Relaxed structures from a DFT study of P on S's site in free-standing monolayer MoS2 (2H) under 2% biaxial compression

They can include metastable forms and reference structures, such as a clean host or a free molecule. Learned potentials proposed many of the starting structures, and made any amorphous part.

A slab (Mo36PS71, charge -1), relaxed in r2SCAN+rVV10:
108
Lattice="18.6531 0 0 -9.3265 16.154 0 0 0 19" pbc="T T F"
S 0 1.794 7.886
S 3.117 1.784 7.896
S 6.222 1.791 7.911
S 9.327 1.792 7.917
S 12.432 1.791 7.912
S 15.536 1.784 7.897
S -1.549 4.499 7.897
S 1.55 4.499 7.897
S 4.663 4.487 7.908
S 7.773 4.485 7.916
S 10.881 4.485 7.916
S 13.991 4.487 7.909
S -3.107 7.184 7.911
S 0.001 7.188 7.909
S 3.108 7.184 7.912
S 6.217 7.18 7.916
S 9.327 7.179 7.918
S 12.437 7.18 7.916
S -4.661 9.872 7.917
S -1.553 9.875 7.916
S 1.554 9.876 7.917
S 4.662 9.873 7.917
S 7.771 9.872 7.916
S 10.883 9.872 7.916
S -6.212 12.562 7.911
S -3.104 12.562 7.916
S 0.001 12.564 7.918
S 3.106 12.563 7.917
S 6.213 12.563 7.911
S 9.327 12.564 7.908
S -7.759 15.254 7.896
S -4.655 15.252 7.908
S -1.551 15.253 7.916
S 1.552 15.254 7.917
S 4.656 15.252 7.909
S 7.76 15.254 7.897
Mo 0.001 0.007 9.463
Mo -1.547 2.688 9.464
Mo 1.548 2.688 9.463
Mo 4.663 2.689 9.479
Mo 7.772 2.689 9.491
Mo 10.882 2.689 9.492
Mo 13.992 2.689 9.48
Mo -3.105 5.385 9.48
Mo 0 5.39 9.479
Mo 3.106 5.385 9.48
Mo 6.216 5.383 9.489
Mo 9.327 5.383 9.493
Mo 12.438 5.383 9.489
Mo -4.66 8.077 9.492
Mo -1.553 8.08 9.49
Mo 1.554 8.08 9.49
Mo 4.661 8.077 9.492
Mo 7.772 8.077 9.493
Mo 10.882 8.077 9.493
Mo -6.215 10.771 9.491
Mo -3.107 10.77 9.494
Mo 0 10.77 9.495
Mo 3.108 10.77 9.494
Mo 6.216 10.771 9.492
Mo 9.327 10.772 9.489
Mo -7.769 13.464 9.479
Mo -4.659 13.461 9.489
Mo -1.553 13.461 9.495
Mo 1.554 13.461 9.495
Mo 4.661 13.461 9.49
Mo 7.771 13.464 9.48
Mo -6.212 16.151 9.478
Mo -3.106 16.151 9.489
Mo 0 16.152 9.494
Mo 3.107 16.151 9.49
Mo 6.213 16.151 9.479
P 0 1.794 11.114
S 3.091 1.794 11.051
S 6.21 1.793 11.063
S 9.327 1.794 11.069
S 12.443 1.794 11.064
S 15.563 1.794 11.052
S -1.545 4.471 11.052
S 1.545 4.471 11.052
S 4.655 4.481 11.057
S 7.769 4.485 11.067
S 10.884 4.485 11.067
S 14 4.482 11.058
S -3.104 7.173 11.064
S 0.001 7.176 11.063
S 3.105 7.173 11.064
S 6.215 7.177 11.067
S 9.327 7.179 11.069
S 12.438 7.177 11.067
S -4.662 9.872 11.069
S -1.554 9.871 11.07
S 1.555 9.871 11.07
S 4.664 9.872 11.069
S 7.773 9.875 11.067
S 10.881 9.875 11.067
S -6.22 12.571 11.063
S -3.109 12.565 11.07
S 0 12.564 11.072
S 3.11 12.565 11.07
S 6.222 12.571 11.064
S 9.328 12.575 11.057
S -7.78 15.273 11.05
S -4.666 15.258 11.062
S -1.555 15.257 11.07
S 1.555 15.256 11.07
S 4.667 15.257 11.063
S 7.783 15.272 11.052

A slab (Mo36PS71, charge -1), relaxed in HSE06:
108
Lattice="18.5239 0 0 -9.262 16.0422 0 0 0 19" pbc="T T F"
S 0 1.782 7.894
S 3.098 1.772 7.905
S 6.179 1.779 7.922
S 9.262 1.78 7.928
S 12.346 1.779 7.922
S 15.426 1.772 7.905
S -1.54 4.471 7.905
S 1.54 4.47 7.906
S 4.632 4.456 7.92
S 7.719 4.455 7.928
S 10.805 4.455 7.928
S 13.893 4.456 7.92
S -3.086 7.135 7.922
S 0 7.138 7.92
S 3.087 7.135 7.923
S 6.174 7.131 7.928
S 9.262 7.13 7.93
S 12.351 7.131 7.928
S -4.629 9.804 7.928
S -1.543 9.807 7.927
S 1.543 9.807 7.927
S 4.629 9.804 7.928
S 7.717 9.804 7.928
S 10.807 9.804 7.928
S -6.169 12.475 7.922
S -3.084 12.476 7.927
S 0 12.477 7.929
S 3.084 12.476 7.927
S 6.17 12.475 7.922
S 9.262 12.477 7.92
S -7.704 15.147 7.905
S -4.623 15.147 7.92
S -1.541 15.148 7.927
S 1.541 15.148 7.927
S 4.624 15.147 7.92
S 7.704 15.147 7.905
Mo 0 0.005 9.462
Mo -1.539 2.671 9.462
Mo 1.539 2.671 9.462
Mo 4.63 2.671 9.482
Mo 7.718 2.671 9.495
Mo 10.806 2.671 9.495
Mo 13.894 2.671 9.483
Mo -3.084 5.348 9.482
Mo 3.084 5.348 9.483
Mo 6.173 5.346 9.493
Mo 9.262 5.346 9.497
Mo 12.351 5.346 9.493
Mo 0 5.352 9.48
Mo -4.629 8.021 9.495
Mo -1.542 8.024 9.492
Mo 1.543 8.024 9.492
Mo 4.629 8.022 9.495
Mo 7.718 8.021 9.497
Mo 10.807 8.021 9.496
Mo -6.173 10.696 9.495
Mo -3.086 10.695 9.497
Mo 0 10.696 9.498
Mo 3.086 10.696 9.497
Mo 6.173 10.696 9.495
Mo 9.262 10.697 9.493
Mo -7.716 13.371 9.482
Mo -4.628 13.368 9.492
Mo -1.542 13.368 9.498
Mo 1.543 13.368 9.498
Mo 4.628 13.368 9.492
Mo 7.716 13.371 9.483
Mo -6.17 16.04 9.48
Mo -3.085 16.04 9.492
Mo 0 16.04 9.497
Mo 3.086 16.04 9.492
Mo 6.17 16.04 9.48
S 3.067 1.783 11.045
S 15.457 1.783 11.045
S -1.534 4.438 11.045
S 1.534 4.438 11.045
S -7.729 15.168 11.044
S 7.729 15.168 11.045
P 0 1.782 11.106
S 6.167 1.782 11.059
S 9.262 1.782 11.064
S 12.358 1.782 11.059
S 4.622 4.45 11.052
S 7.715 4.454 11.063
S 10.809 4.454 11.063
S 13.903 4.45 11.052
S -3.082 7.123 11.059
S 0 7.125 11.057
S 3.083 7.123 11.059
S 6.172 7.128 11.063
S 9.262 7.13 11.064
S 12.353 7.128 11.063
S -4.63 9.803 11.064
S -1.543 9.802 11.065
S 1.544 9.802 11.065
S 4.631 9.804 11.064
S 7.719 9.807 11.063
S 10.806 9.807 11.062
S -6.178 12.484 11.059
S -3.088 12.478 11.065
S 0 12.477 11.067
S 3.089 12.478 11.065
S 6.178 12.484 11.059
S 9.262 12.488 11.052
S -4.635 15.153 11.057
S -1.545 15.151 11.065
S 1.545 15.151 11.065
S 4.635 15.153 11.057

A slab (Mo36PS71, charge -2, net moment 1 μB), relaxed in r2SCAN+rVV10:
108
Lattice="18.6531 0 0 -9.3265 16.154 0 0 0 19" pbc="T T F"
S 0.001 1.794 7.89
S 3.118 1.784 7.895
S 6.227 1.789 7.901
S 9.322 1.79 7.909
S 12.431 1.796 7.904
S 15.536 1.783 7.897
S -1.55 4.503 7.894
S 1.55 4.501 7.898
S 4.664 4.485 7.907
S 7.77 4.484 7.911
S 10.887 4.483 7.906
S 13.987 4.485 7.905
S -3.101 7.182 7.899
S -0.004 7.184 7.904
S 3.107 7.189 7.905
S 6.217 7.179 7.914
S 9.324 7.176 7.918
S 12.436 7.178 7.912
S -4.662 9.868 7.913
S -1.556 9.872 7.911
S 1.56 9.872 7.907
S 4.658 9.871 7.911
S 7.769 9.879 7.906
S 10.882 9.873 7.913
S -6.212 12.566 7.902
S -3.106 12.561 7.913
S -0.002 12.561 7.919
S 3.106 12.561 7.914
S 6.219 12.561 7.9
S 9.323 12.561 7.903
S 4.656 15.249 7.908
S -7.757 15.252 7.894
S -4.659 15.25 7.903
S -1.553 15.261 7.907
S 1.552 15.255 7.915
S 7.758 15.253 7.897
Mo 0.002 0.002 9.464
Mo 6.219 0.001 9.486
Mo 12.431 0.005 9.488
Mo -1.551 2.691 9.464
Mo 1.551 2.689 9.465
Mo 4.67 2.681 9.478
Mo 7.769 2.689 9.489
Mo 10.881 2.691 9.489
Mo 13.99 2.687 9.479
Mo -3.107 5.39 9.478
Mo -0.001 5.391 9.479
Mo 3.106 5.392 9.479
Mo 6.216 5.383 9.487
Mo 9.332 5.371 9.49
Mo 12.437 5.382 9.487
Mo -4.652 8.065 9.488
Mo -1.555 8.079 9.487
Mo 1.552 8.081 9.488
Mo 4.661 8.076 9.49
Mo 7.766 8.086 9.49
Mo 10.884 8.078 9.489
Mo -6.219 10.78 9.488
Mo -3.108 10.768 9.49
Mo 0.004 10.758 9.492
Mo 3.108 10.77 9.491
Mo 6.217 10.776 9.489
Mo 9.325 10.771 9.486
Mo -7.769 13.462 9.477
Mo -4.66 13.459 9.486
Mo -1.559 13.469 9.491
Mo 1.556 13.462 9.492
Mo 4.669 13.45 9.488
Mo 7.768 13.463 9.479
Mo 6.212 16.149 9.479
Mo -6.211 16.151 9.477
Mo -0.002 16.152 9.491
P -0.002 1.794 11.11
S 3.093 1.793 11.051
S 6.216 1.792 11.069
S 9.322 1.791 11.071
S 12.441 1.798 11.068
S 15.561 1.793 11.051
S -1.548 4.475 11.053
S 1.546 4.474 11.05
S 4.656 4.48 11.056
S 7.767 4.484 11.066
S 10.89 4.483 11.072
S 13.995 4.48 11.058
S -3.098 7.172 11.071
S -0.004 7.175 11.066
S 3.104 7.178 11.067
S 6.216 7.176 11.065
S 9.325 7.176 11.062
S 12.438 7.175 11.065
S -4.664 9.868 11.065
S -1.557 9.869 11.069
S 1.56 9.869 11.075
S 4.66 9.87 11.07
S 7.772 9.882 11.072
S 10.881 9.875 11.063
S -6.22 12.574 11.067
S -3.11 12.562 11.067
S -0.002 12.561 11.064
S 3.11 12.563 11.068
S 6.227 12.569 11.071
S 9.324 12.571 11.059
S -7.777 15.269 11.052
S -4.668 15.255 11.063
S -1.557 15.263 11.073
S 1.555 15.257 11.066
S 4.664 15.254 11.062
S 7.78 15.27 11.052

A slab (Mo36PS71, charge +1, net moment 2 μB), relaxed in HSE06:
108
Lattice="18.5239 0 0 -9.262 16.0422 0 0 0 19" pbc="T T F"
S 0 1.783 7.846
S 3.099 1.784 7.891
S 6.184 1.781 7.914
S 9.262 1.783 7.924
S 12.341 1.781 7.914
S 15.425 1.783 7.892
S -1.55 4.465 7.892
S 1.55 4.465 7.891
S 4.638 4.46 7.913
S 7.721 4.457 7.92
S 10.803 4.457 7.921
S 13.886 4.46 7.914
S -3.09 7.138 7.914
S 0 7.136 7.914
S 3.09 7.138 7.914
S 6.177 7.131 7.92
S 9.262 7.13 7.924
S 12.347 7.131 7.92
S -4.631 9.803 7.923
S -1.543 9.806 7.919
S 1.544 9.806 7.92
S 4.632 9.803 7.924
S 7.718 9.801 7.921
S 10.806 9.801 7.92
S -6.169 12.471 7.913
S -3.084 12.476 7.919
S 0.001 12.477 7.925
S 3.086 12.476 7.92
S 6.169 12.471 7.914
S 9.262 12.469 7.913
S -7.713 15.141 7.891
S -4.625 15.148 7.914
S -1.541 15.15 7.919
S 1.542 15.15 7.92
S 4.626 15.148 7.915
S 7.713 15.141 7.891
Mo 0 0.037 9.441
Mo -1.512 2.654 9.442
Mo 1.513 2.655 9.442
Mo 3.078 0.006 9.466
Mo 6.177 0.001 9.486
Mo 12.348 0.001 9.487
Mo 15.447 0.006 9.467
Mo 4.632 2.671 9.476
Mo 7.717 2.676 9.491
Mo 10.808 2.676 9.491
Mo 13.892 2.671 9.477
Mo -3.085 5.349 9.476
Mo 0.001 5.336 9.467
Mo 3.086 5.349 9.476
Mo 6.177 5.348 9.488
Mo 9.262 5.346 9.493
Mo 12.348 5.348 9.488
Mo -1.546 8.022 9.486
Mo 1.546 8.022 9.486
Mo 4.632 8.018 9.491
Mo 7.718 8.022 9.493
Mo 10.807 8.022 9.493
Mo 13.893 8.018 9.49
Mo -3.086 10.696 9.491
Mo 0 10.692 9.492
Mo 3.086 10.696 9.492
Mo 6.178 10.696 9.491
Mo 9.262 10.693 9.488
Mo 12.347 10.696 9.49
Mo -7.715 13.369 9.476
Mo -4.631 13.366 9.486
Mo -1.546 13.37 9.492
Mo 1.546 13.37 9.492
Mo 4.632 13.366 9.487
Mo 7.716 13.369 9.476
Mo 0 16.041 9.492
S 3.064 1.786 11.032
S 15.461 1.786 11.032
S -1.534 4.433 11.032
S 1.536 4.434 11.032
S 4.626 4.453 11.049
S 13.899 4.453 11.049
S 0 7.115 11.046
S 9.263 12.484 11.049
S -7.733 15.17 11.031
S -4.643 15.158 11.045
S 4.644 15.158 11.047
S 7.734 15.17 11.032
S 6.169 1.782 11.056
S 9.262 1.783 11.06
S 12.356 1.783 11.057
S 7.716 4.457 11.061
S 10.808 4.457 11.062
S -3.084 7.125 11.056
S 3.084 7.124 11.056
S 6.174 7.128 11.061
S 9.262 7.13 11.062
S 12.35 7.128 11.061
S -4.632 9.803 11.059
S -1.543 9.801 11.061
S 1.544 9.801 11.061
S 4.632 9.803 11.06
S 7.72 9.805 11.061
S 10.805 9.805 11.061
S -6.177 12.483 11.056
S -3.089 12.479 11.06
S 0 12.477 11.06
S 3.09 12.479 11.061
S 6.178 12.483 11.057
S -1.546 15.152 11.061
S 1.547 15.152 11.061
P 0.001 1.783 11.154

A slab (Mo36PS71, charge +1, net moment 2 μB), relaxed in rev-vdW-DF2:
108
Lattice="18.6397 0 0 -9.3199 16.1425 0 0 0 19" pbc="T T F"
S 0 1.794 7.849
S 3.117 1.791 7.871
S 6.22 1.791 7.89
S 9.32 1.793 7.898
S 12.42 1.791 7.891
S 15.523 1.791 7.872
S -1.556 4.494 7.872
S 1.556 4.494 7.872
S 4.665 4.487 7.889
S 7.769 4.484 7.896
S 10.871 4.484 7.897
S 13.974 4.487 7.89
S -3.108 7.181 7.891
S 0 7.181 7.889
S 3.108 7.182 7.891
S 6.214 7.176 7.896
S 9.32 7.174 7.9
S 12.425 7.176 7.896
S -4.659 9.865 7.897
S -1.553 9.868 7.895
S 1.553 9.868 7.895
S 4.659 9.865 7.898
S 7.766 9.863 7.897
S 10.874 9.863 7.896
S 9.32 12.549 7.889
S -6.208 12.55 7.89
S -3.104 12.554 7.894
S 0 12.555 7.899
S 3.104 12.554 7.895
S 6.208 12.55 7.891
S -7.759 15.238 7.871
S -4.654 15.242 7.889
S -1.551 15.244 7.895
S 1.551 15.244 7.895
S 4.654 15.242 7.89
S 7.759 15.238 7.872
Mo 0 0.02 9.449
Mo -1.536 2.679 9.45
Mo 3.103 0.002 9.468
Mo 6.215 0 9.483
Mo 12.424 0 9.484
Mo 15.537 0.002 9.469
Mo 1.536 2.68 9.45
Mo 4.66 2.689 9.474
Mo 7.766 2.691 9.487
Mo 10.874 2.691 9.488
Mo 13.98 2.689 9.475
Mo -3.106 5.382 9.475
Mo 0 5.377 9.469
Mo 3.106 5.382 9.474
Mo 6.214 5.381 9.485
Mo 9.32 5.38 9.49
Mo 12.425 5.382 9.485
Mo -4.66 8.07 9.487
Mo -1.554 8.073 9.483
Mo 1.554 8.073 9.483
Mo 4.66 8.071 9.487
Mo 7.766 8.072 9.49
Mo 10.874 8.072 9.489
Mo -6.214 10.762 9.487
Mo -3.105 10.762 9.487
Mo 0 10.761 9.488
Mo 3.105 10.763 9.488
Mo 6.214 10.762 9.488
Mo 9.32 10.76 9.485
Mo -7.765 13.453 9.474
Mo -4.659 13.45 9.483
Mo -1.554 13.453 9.488
Mo 1.554 13.453 9.489
Mo 4.659 13.45 9.484
Mo 7.765 13.453 9.475
Mo 0 16.141 9.488
S 3.087 1.796 11.056
S 6.207 1.793 11.074
S 9.32 1.793 11.078
S 12.432 1.793 11.075
S 15.553 1.796 11.057
S -1.545 4.466 11.056
S 1.546 4.466 11.056
S 4.654 4.481 11.068
S 7.764 4.483 11.079
S 10.875 4.484 11.079
S 13.985 4.481 11.068
S -3.103 7.169 11.074
S 0 7.165 11.068
S 3.103 7.169 11.074
S 6.212 7.173 11.079
S 9.32 7.175 11.08
S 12.428 7.173 11.079
S -4.66 9.865 11.078
S -1.553 9.863 11.079
S 1.553 9.863 11.079
S 4.66 9.865 11.078
S 7.767 9.867 11.079
S 10.873 9.867 11.079
S -6.216 12.561 11.074
S -3.108 12.557 11.078
S 0 12.555 11.079
S 3.108 12.557 11.079
S 6.216 12.561 11.074
S 9.32 12.562 11.068
S -1.555 15.246 11.079
S 1.555 15.246 11.079
S -7.778 15.262 11.055
S -4.668 15.25 11.067
S 4.668 15.25 11.069
S 7.779 15.262 11.056
P 0.001 1.794 11.151

A slab (Mo36PS71, net moment 1 μB), relaxed in rev-vdW-DF2:
108
Lattice="18.6397 0 0 -9.3199 16.1425 0 0 0 19" pbc="T T F"
S 0.005 1.797 7.859
S 3.118 1.788 7.877
S 6.217 1.792 7.892
S 9.32 1.793 7.895
S 12.419 1.791 7.887
S 15.518 1.79 7.862
S -1.549 4.488 7.88
S 1.553 4.496 7.88
S 4.665 4.487 7.887
S 7.769 4.483 7.895
S 10.871 4.485 7.894
S 13.979 4.487 7.889
S -3.106 7.179 7.892
S 0 7.181 7.89
S 3.107 7.178 7.893
S 6.214 7.177 7.895
S 9.322 7.176 7.898
S 12.428 7.176 7.897
S -4.658 9.866 7.899
S -1.553 9.865 7.898
S 1.551 9.867 7.895
S 4.659 9.865 7.895
S 7.767 9.863 7.895
S 10.874 9.866 7.897
S 6.207 12.55 7.887
S -6.209 12.553 7.892
S -3.106 12.555 7.898
S -0.001 12.555 7.897
S 3.102 12.552 7.892
S 9.322 12.554 7.89
S -7.76 15.247 7.879
S -4.654 15.242 7.89
S -1.552 15.242 7.894
S 1.548 15.243 7.891
S 4.654 15.242 7.887
S 7.756 15.235 7.863
Mo 18.621 0.016 9.446
Mo 17.087 2.665 9.447
Mo 3.113 0.006 9.473
Mo 9.319 -0.001 9.484
Mo 12.422 -0.001 9.478
Mo 15.54 0.005 9.463
Mo 1.547 2.683 9.465
Mo 4.659 2.694 9.475
Mo 7.767 2.689 9.484
Mo 10.874 2.691 9.483
Mo 13.981 2.685 9.469
Mo -3.103 5.382 9.475
Mo 0.008 5.385 9.474
Mo 3.11 5.378 9.475
Mo 6.215 5.382 9.483
Mo 9.32 5.381 9.486
Mo 12.426 5.379 9.482
Mo -4.658 8.071 9.487
Mo -1.553 8.069 9.485
Mo 1.553 8.074 9.483
Mo 4.659 8.073 9.484
Mo 7.767 8.071 9.486
Mo 10.875 8.073 9.488
Mo -6.213 10.764 9.488
Mo -3.105 10.762 9.489
Mo 0 10.762 9.488
Mo 3.105 10.761 9.485
Mo 6.214 10.763 9.484
Mo 9.318 10.763 9.483
Mo 4.657 13.449 9.478
Mo -7.763 13.456 9.476
Mo -4.661 13.453 9.485
Mo -1.553 13.451 9.487
Mo 1.554 13.452 9.485
Mo 7.762 13.456 9.47
Mo -3.104 16.14 9.483
S -1.542 4.456 11.05
S -7.784 15.27 11.049
P 0.01 1.8 11.141
S 3.096 1.796 11.064
S 6.207 1.794 11.07
S 9.321 1.794 11.074
S 12.432 1.791 11.068
S 15.548 1.79 11.058
S 1.55 4.471 11.063
S 4.658 4.483 11.068
S 7.766 4.483 11.074
S 10.875 4.483 11.074
S 13.987 4.478 11.064
S -3.103 7.167 11.074
S 0.002 7.169 11.072
S 3.105 7.169 11.07
S 6.212 7.174 11.074
S 9.321 7.175 11.076
S 12.429 7.171 11.075
S -4.659 9.865 11.078
S -1.552 9.862 11.077
S 1.553 9.864 11.077
S 4.66 9.866 11.074
S 7.767 9.867 11.075
S 10.871 9.869 11.076
S -6.218 12.562 11.075
S -3.109 12.557 11.077
S 0.002 12.556 11.077
S 3.108 12.556 11.074
S 6.214 12.562 11.069
S 9.319 12.566 11.064
S -1.554 15.246 11.076
S 1.554 15.246 11.074
S -4.664 15.25 11.071
S 4.668 15.251 11.059
S 7.772 15.262 11.056

A slab (Mo36PS71, charge -1), relaxed in rev-vdW-DF2:
108
Lattice="18.6397 0 0 -9.3199 16.1425 0 0 0 19" pbc="T T F"
S 0 1.794 7.872
S 3.114 1.784 7.88
S 6.217 1.79 7.893
S 9.32 1.792 7.898
S 12.424 1.79 7.894
S 15.525 1.784 7.88
S -1.549 4.496 7.881
S 1.549 4.496 7.88
S 4.659 4.484 7.892
S 7.767 4.483 7.899
S 10.873 4.483 7.899
S 13.98 4.484 7.893
S -3.105 7.179 7.894
S 0 7.182 7.891
S 3.105 7.179 7.894
S 6.212 7.175 7.899
S 9.32 7.174 7.901
S 12.428 7.175 7.899
S -4.658 9.865 7.898
S -1.552 9.868 7.897
S 1.553 9.868 7.897
S 4.658 9.866 7.899
S 7.765 9.866 7.899
S 10.874 9.865 7.899
S -6.209 12.554 7.893
S -3.103 12.554 7.897
S 0 12.555 7.898
S 3.104 12.554 7.897
S 6.209 12.554 7.894
S 9.32 12.556 7.892
S -7.755 15.244 7.88
S -4.653 15.242 7.89
S -1.551 15.243 7.897
S 1.551 15.243 7.897
S 4.654 15.242 7.891
S 7.754 15.243 7.88
Mo 0 0.007 9.46
Mo -1.547 2.687 9.461
Mo 1.547 2.687 9.46
Mo 4.659 2.687 9.475
Mo 7.766 2.688 9.486
Mo 10.874 2.688 9.487
Mo 13.981 2.687 9.477
Mo -3.103 5.382 9.476
Mo 0 5.387 9.476
Mo 3.103 5.381 9.476
Mo 6.211 5.379 9.485
Mo 9.32 5.379 9.488
Mo 12.429 5.379 9.485
Mo -4.657 8.072 9.487
Mo -1.552 8.075 9.484
Mo 1.552 8.075 9.484
Mo 4.657 8.072 9.487
Mo 7.765 8.072 9.489
Mo 10.874 8.072 9.488
Mo -6.211 10.763 9.486
Mo -3.105 10.762 9.487
Mo 0 10.763 9.488
Mo 3.105 10.763 9.488
Mo 6.211 10.764 9.487
Mo 9.32 10.765 9.485
Mo -7.764 13.455 9.475
Mo -4.656 13.452 9.483
Mo -1.552 13.451 9.488
Mo 1.552 13.451 9.488
Mo 4.657 13.452 9.484
Mo 7.764 13.455 9.476
Mo -6.208 16.14 9.474
Mo -3.105 16.14 9.483
Mo 0 16.14 9.487
Mo 3.105 16.139 9.484
Mo 6.208 16.139 9.475
P 0 1.793 11.128
S 3.088 1.793 11.06
S 6.205 1.792 11.071
S 9.32 1.792 11.076
S 12.434 1.792 11.072
S 15.552 1.793 11.061
S -1.544 4.468 11.061
S 1.543 4.467 11.061
S 4.65 4.478 11.066
S 7.763 4.482 11.075
S 10.876 4.482 11.075
S 13.989 4.479 11.067
S -3.102 7.169 11.072
S 0 7.172 11.071
S 3.102 7.169 11.072
S 6.21 7.172 11.075
S 9.32 7.174 11.077
S 12.43 7.173 11.075
S -4.659 9.865 11.076
S -1.553 9.865 11.077
S 1.553 9.865 11.077
S 4.659 9.866 11.077
S 7.767 9.869 11.075
S 10.873 9.869 11.075
S -6.215 12.563 11.071
S -3.107 12.556 11.076
S 0 12.555 11.078
S 3.107 12.556 11.077
S 6.216 12.562 11.072
S 9.321 12.567 11.066
S -4.662 15.247 11.07
S -1.555 15.246 11.076
S 1.554 15.245 11.077
S 4.662 15.247 11.071
S -7.775 15.263 11.06
S 7.776 15.262 11.061
